DFT results

Formula & Space group & System & Functional & Remark & Result \\
\hline
La$_{3}$Si$_{2}$O$_{8}$Cl & C2/c & at 600 K & r2SCAN meta-GGA & - & frequency below which heat is carried in 100 nm grains (50%) 77 cm-1; frequency below which heat is carried in 100 nm grains (90%) 550 cm-1 \\
Mg$_{2}$ZnTeO$_{6}$ & R3 & positive charge carriers (holes) & r2SCAN + spin-orbit coupling & - & Seebeck coefficient at 300 K (doping 1e+18 per cm³) 728 μV/K; Seebeck coefficient at 300 K (doping 1e+19 per cm³) 530 μV/K; Seebeck coefficient at 300 K (doping 1e+20 per cm³) 337 μV/K; Seebeck coefficient at 300 K (doping 1e+21 per cm³) 172 μV/K \\
Na$_{3}$AlAs$_{2}$ & Ibam & - & HSE06 + spin-orbit coupling & - & undoped Seebeck coefficient (a, 900 K) -851 μV/K; undoped Seebeck coefficient (b, 900 K) -812 μV/K; undoped Seebeck coefficient (c, 900 K) -528 μV/K \\
Ca$_{2}$GaAlO$_{5}$ & Ima2 & - & r2SCAN meta-GGA & without LO-TO splitting & highest zone-center phonon 770 cm-1 \\